DFT results

An O atom (neighbours Ga at 1.82 Å (which has 4 O), Zn at 2.04 Å (5 O), In at 2.10 Å (5 O)) in glassy InGaZnO4 (defect-free, quenched sample 5) was studied in r²SCAN (remark: not checked against measurements; a learned potential made the glass), where its initial-state O 1s core-level shift (CLS) from the mean O binding energy in the defect-free film equals -0.18 eV.